DFT results

- bixbyite In2O3 in Ia-3, Zn on In's site next to interstitial F, charge -1, spin 1/2, on the In site with 6 O at a mean 2.18 Å, about C1 symmetry, nucleus: In with 6 O at 2.15 to 2.24 Å, 4.51 Å from the atom with the most spin: hybrid DFT (HSE06) (remark: the isotropic part lacks core polarization) ¹¹⁵In HFC tensor principal value closest to zero -18.9 MHz, A(¹¹⁵In) principal value (second largest in magnitude) -23.1 MHz, largest-magnitude principal value of the ¹¹⁵In hyperfine tensor -23.3 MHz